According to DFT-LDA, strontium-doped Hf0.5Zr0.5O2 in the polar Pca2_1 phase, Sr on 6.25% of cation sites with compensating V_O on 3.12% of O sites ((111)-oriented film, ε = +2% (biaxial), one Hf15Zr15Sr2O62 special quasirandom structure, monodomain, x1 along the long cell axis, x3 along P referenced to fluorite) (remark: not checked against measurements) has a second-order elastic constant C44 of 71 GPa, a second-order elastic constant C55 of 57 GPa and a second-order elastic constant C66 of 74 GPa.

At the r²SCAN level, polar orthorhombic (Pca21) HfO2 with Y on 6.25% of the cation sites and compensating vacancies on 1.56% of the O sites ((001) film at +1% biaxial strain, one quasi-random Hf30Y2O63 cell, single domain, axis 1 the long one and 3 along the polarization as counted from fluorite) (remark: not checked against measurements) shows a second-order elastic constant C44 of 87 GPa, a second-order elastic constant C55 of 71 GPa and a second-order elastic constant C66 of 110 GPa.

At the r²SCAN+rVV10 level, yttrium-doped ZrO2 in the polar Pca2_1 phase, Y on 12.5% of cation sites with compensating V_O on 3.12% of O sites (σ = 0, Zr28Y4O62 SQS (one configuration), monodomain, direction 1 = longest axis, direction 3 = +P defined from the fluorite structure) (remark: not checked against measurements; a more distorted form of the stress-free polar phase is lower) shows a second-order elastic constant C44 of 71 GPa, a second-order elastic constant C55 of 68 GPa and a second-order elastic constant C66 of 99 GPa.

According to r²SCAN+rVV10, Y,Ge-codoped polar orthorhombic (Pca2_1) ZrO2 with Y on 6.25% and Ge on 3.12% of the cation sites and compensating vacancies on 1.56% of the O sites (σ = 0, Zr29Y2GeO63 SQS (one configuration), monodomain, direction 1 = longest axis, direction 3 = +P defined from the fluorite structure) (remark: not checked against measurements) has a second-order elastic constant C44 of 70 GPa, a second-order elastic constant C55 of 65 GPa and a second-order elastic constant C66 of 104 GPa.

At the r²SCAN+rVV10 level, La,Ce-codoped polar orthorhombic (Pca2_1) ZrO2 with La on 12.5% and Ce on 6.25% of the cation sites and compensating vacancies on 3.12% of the O sites (σ = 0, Zr26La4Ce2O62 SQS (one configuration), monodomain, direction 1 = longest axis, direction 3 = +P defined from the fluorite structure) (remark: not checked against measurements; the polar phase is strongly distorted) shows a second-order elastic constant C44 of 70 GPa, a second-order elastic constant C55 of 61 GPa and a second-order elastic constant C66 of 79 GPa.

According to r²SCAN, Nb/N co-substituted polar orthorhombic ZrO2, Nb at 6.25% of the cation sublattice and N at 3.12% of the anion sublattice (σ = 0, Zr30Nb2O62N2 SQS (one configuration), monodomain, direction 1 = longest axis, direction 3 = +P defined from the fluorite structure) (remark: not checked against measurements) has a second-order elastic constant C44 of 85 GPa, a second-order elastic constant C55 of 80 GPa and a second-order elastic constant C66 of 116 GPa.

According to r²SCAN+rVV10, beryllium-doped Hf0.5Zr0.5O2 in the polar Pca2_1 phase, Be on 3.12% of cation sites with compensating V_O on 1.56% of O sites ((001)-oriented film, ε = -2% (biaxial), one Zr16Hf15BeO63 special quasirandom structure, monodomain, x1 along the long cell axis, x3 along P referenced to fluorite) (remark: not checked against measurements) has a second-order elastic constant C44 of 90 GPa, a second-order elastic constant C55 of 88 GPa and a second-order elastic constant C66 of 132 GPa.

According to GGA-PBEsol, yttrium-doped Hf0.5Zr0.5O2 in the polar Pca2_1 phase, Y on 6.25% of cation sites with compensating V_O on 1.56% of O sites ((001)-oriented film, ε = +2% (biaxial), one Hf15Zr15Y2O63 special quasirandom structure, monodomain, x1 along the long cell axis, x3 along P referenced to fluorite) (remark: not checked against measurements) has a second-order elastic constant C44 of 76 GPa, a second-order elastic constant C55 of 60 GPa and a second-order elastic constant C66 of 92 GPa.

According to r²SCAN+rVV10, dysprosium-doped Hf0.5Zr0.5O2 in the polar Pca2_1 phase, Dy on 18.8% of cation sites with compensating V_O on 4.69% of O sites (σ = 0, Hf13Zr13Dy6O61 SQS (one configuration), monodomain, direction 1 = longest axis, direction 3 = +P defined from the fluorite structure) (remark: not checked against measurements; the polar phase is strongly distorted; a more distorted form of the stress-free polar phase is lower) has a second-order elastic constant C44 of 49 GPa, a second-order elastic constant C55 of 66 GPa and a second-order elastic constant C66 of 78 GPa.

At the r²SCAN+rVV10 level, gadolinium-doped Hf0.5Zr0.5O2 in the polar Pca2_1 phase, Gd on 6.25% of cation sites with compensating V_O on 1.56% of O sites ((001)-oriented film, ε = -3% (biaxial), one Hf15Zr15Gd2O63 special quasirandom structure, monodomain, x1 along the long cell axis, x3 along P referenced to fluorite) (remark: not checked against measurements) shows a second-order elastic constant C44 of 90 GPa, a second-order elastic constant C55 of 95 GPa and a second-order elastic constant C66 of 141 GPa.

At the r²SCAN level, erbium-doped ZrO2 in the polar Pca2_1 phase, Er on 18.8% of cation sites with compensating V_O on 4.69% of O sites (σ = 0, Zr26Er6O61 SQS (one configuration), monodomain, direction 1 = longest axis, direction 3 = +P defined from the fluorite structure) (remark: not checked against measurements; the polar phase is strongly distorted; a more distorted form of the stress-free polar phase is lower) shows a second-order elastic constant C44 of 63 GPa, a second-order elastic constant C55 of 52 GPa and a second-order elastic constant C66 of 73 GPa.

According to DFT-LDA, La/F co-substituted polar orthorhombic Hf0.5Zr0.5O2, La at 6.25% of the cation sublattice and F at 3.12% of the anion sublattice (σ = 0, Hf15Zr15La2O62F2 SQS (one configuration), monodomain, direction 1 = longest axis, direction 3 = +P defined from the fluorite structure) (remark: not checked against measurements) has a second-order elastic constant C44 of 85 GPa, a second-order elastic constant C55 of 85 GPa and a second-order elastic constant C66 of 121 GPa.

According to r²SCAN, cadmium-doped ZrO2 in the polar Pca2_1 phase, Cd on 3.12% of cation sites with compensating V_O on 1.56% of O sites (σ = 0, Zr31CdO63 SQS (one configuration), monodomain, direction 1 = longest axis, direction 3 = +P defined from the fluorite structure) (remark: not checked against measurements) has a second-order elastic constant C44 of 80 GPa, a second-order elastic constant C55 of 76 GPa and a second-order elastic constant C66 of 110 GPa.

At the DFT-LDA level, polar orthorhombic (Pca21) ZrO2 with Zn on 3.12% of the cation sites and compensating vacancies on 1.56% of the O sites ((111) film at +2% biaxial strain, one quasi-random Zr31ZnO63 cell, single domain, axis 1 the long one and 3 along the polarization as counted from fluorite) (remark: not checked against measurements) shows a second-order elastic constant C44 of 68 GPa, a second-order elastic constant C55 of 61 GPa and a second-order elastic constant C66 of 93 GPa.

According to r²SCAN, scandium-doped Hf0.25Zr0.75O2 in the polar Pca2_1 phase, Sc on 6.25% of cation sites with compensating V_O on 1.56% of O sites (σ = 0, Zr23Hf7Sc2O63 SQS (one configuration), monodomain, direction 1 = longest axis, direction 3 = +P defined from the fluorite structure) (remark: not checked against measurements) has a second-order elastic constant C44 of 82 GPa, a second-order elastic constant C55 of 78 GPa and a second-order elastic constant C66 of 114 GPa.

According to r²SCAN+rVV10, barium-doped Hf0.5Zr0.5O2 in the polar Pca2_1 phase, Ba on 3.12% of cation sites with compensating V_O on 1.56% of O sites ((111)-oriented film, ε = +1% (biaxial), one Zr16Hf15BaO63 special quasirandom structure, monodomain, x1 along the long cell axis, x3 along P referenced to fluorite) (remark: not checked against measurements) has a second-order elastic constant C44 of 87 GPa, a second-order elastic constant C55 of 80 GPa and a second-order elastic constant C66 of 113 GPa.

According to r²SCAN+rVV10, strontium-doped HfO2 in the polar Pca2_1 phase, Sr on 3.12% of cation sites with compensating V_O on 1.56% of O sites ((111)-oriented film, ε = 0% (biaxial), one Hf31SrO63 special quasirandom structure, monodomain, x1 along the long cell axis, x3 along P referenced to fluorite) (remark: not checked against measurements) has a second-order elastic constant C44 of 95 GPa, a second-order elastic constant C55 of 91 GPa and a second-order elastic constant C66 of 127 GPa.

At the DFT-LDA level, La,Si-codoped polar orthorhombic (Pca2_1) HfO2 with La on 6.25% and Si on 3.12% of the cation sites and compensating vacancies on 1.56% of the O sites (σ = 0, Hf29La2SiO63 SQS (one configuration), monodomain, direction 1 = longest axis, direction 3 = +P defined from the fluorite structure) (remark: not checked against measurements; a more distorted form of the stress-free polar phase is lower) shows a second-order elastic constant C44 of 82 GPa, a second-order elastic constant C55 of 78 GPa and a second-order elastic constant C66 of 114 GPa.

At the GGA-PBEsol level, Al,Ce-codoped polar orthorhombic (Pca2_1) ZrO2 with Al on 6.25% and Ce on 3.12% of the cation sites and compensating vacancies on 1.56% of the O sites (σ = 0, Zr29Al2CeO63 SQS (one configuration), monodomain, direction 1 = longest axis, direction 3 = +P defined from the fluorite structure) (remark: not checked against measurements) shows a second-order elastic constant C44 of 73 GPa, a second-order elastic constant C55 of 60 GPa and a second-order elastic constant C66 of 98 GPa.

According to DFT-LDA, La/Ta co-substituted Pca2₁ Hf0.5Zr0.5O2 (La on 3.12% of cation sites, Ta on 3.12% of cation sites) (σ = 0, Hf15Zr15LaTaO64 SQS (one configuration), monodomain, direction 1 = longest axis, direction 3 = +P defined from the fluorite structure) (remark: not checked against measurements) has a second-order elastic constant C44 of 89 GPa, a second-order elastic constant C55 of 93 GPa and a second-order elastic constant C66 of 132 GPa.

At the DFT-LDA level, In/Ta co-substituted Pca2₁ ZrO2 (In on 12.5% of cation sites, Ta on 12.5% of cation sites) (σ = 0, Zr24In4Ta4O64 SQS (one configuration), monodomain, direction 1 = longest axis, direction 3 = +P defined from the fluorite structure) (remark: not checked against measurements) shows a second-order elastic constant C44 of 84 GPa, a second-order elastic constant C55 of 85 GPa and a second-order elastic constant C66 of 122 GPa.

At the r²SCAN level, aluminum-doped ZrO2 in the polar Pca2_1 phase, Al on 6.25% of cation sites with compensating V_O on 1.56% of O sites (σ = 0, Zr30Al2O63 SQS (one configuration), monodomain, direction 1 = longest axis, direction 3 = +P defined from the fluorite structure) (remark: not checked against measurements) shows a second-order elastic constant C44 of 68 GPa, a second-order elastic constant C55 of 49 GPa and a second-order elastic constant C66 of 87 GPa.

According to r²SCAN, gallium-doped Hf0.5Zr0.5O2 in the polar Pca2_1 phase, Ga on 6.25% of cation sites with compensating V_O on 1.56% of O sites ((111)-oriented film, ε = 0% (biaxial), one Hf15Zr15Ga2O63 special quasirandom structure, monodomain, x1 along the long cell axis, x3 along P referenced to fluorite) (remark: not checked against measurements) has a second-order elastic constant C44 of 75 GPa, a second-order elastic constant C55 of 63 GPa and a second-order elastic constant C66 of 102 GPa.

At the r²SCAN level, polar orthorhombic (space group No. 29) HfO2 with Si on 3.12% of cation sites and uncompensated V_O on 1.56% of the O sublattice (σ = 0, Hf31SiO63 SQS (one configuration), monodomain, direction 1 = longest axis, direction 3 = +P defined from the fluorite structure) (remark: not checked against measurements) shows a second-order elastic constant C44 of 91 GPa, a second-order elastic constant C55 of 83 GPa and a second-order elastic constant C66 of 119 GPa.